Calculated properties

CaCu5-type Cu₅La by PBEsol -> average DOS within approximately ±0.2 eV of the Fermi level 0.661 states/eV per atom, intraband plasma frequency ωp (isotropic average) 4.939 eV, Drude plasma frequency for light polarized in the basal plane 3.988 eV, ħω_p,c 6.432 eV, ρ × λ (directional average) 10.53 10⁻¹⁶ Ω m², basal-plane resistivity scaling figure of merit (ρ0λ) 14.47 10⁻¹⁶ Ω m²
hexagonal TiB₂, P = 2.5 GPa by PBE -> average DOS within approximately ±0.2 eV of the Fermi level 0.130 states/eV per atom
fcc Ag, ε_biax = +1.5% in the (001) plane by SCC-DFTB (tight binding) -> average DOS within approximately ±0.2 eV of the Fermi level 0.338 states/eV per atom, Fermi-surface average of vF 11.65 10⁵ m/s
kotulskite (PdTe) (P63/mmc), -1.2% uniaxial strain along [0001] by r2SCAN -> average DOS within approximately ±0.2 eV of the Fermi level 0.486 states/eV per atom, Fermi-surface average of vF 6.020 10⁵ m/s, intraband plasma frequency ωp (isotropic average) 5.813 eV, Drude plasma frequency for light polarized in the basal plane 5.280 eV, ħω_p,c 6.754 eV, ρ × λ (directional average) 9.755 10⁻¹⁶ Ω m²
B2 ZrRu (Pm-3m), +3% biaxial strain in the (001) plane, other dimensions held by WC -> average DOS within approximately ±0.2 eV of the Fermi level 0.326 states/eV per atom, E_strain 42.38 meV atom⁻¹, mean in-plane stress σ∥ (positive = tensile) 12.31 GPa
tetragonal Zr₃NbN₄ (P4/mmm) by PBEsol -> average DOS within approximately ±0.2 eV of the Fermi level 0.368 states/eV per atom
tetragonal Ni₂C (I4/mcm), at the lattice parameters of Ni₂B by AM05 -> average DOS within approximately ±0.2 eV of the Fermi level 0.539 states/eV per atom
hexagonal PdAg₂Au (P6̄m2) by PBEsol (remark: doubtful) -> average DOS within approximately ±0.2 eV of the Fermi level 0.343 states/eV per atom, Fermi-surface average of vF 9.414 10⁵ m/s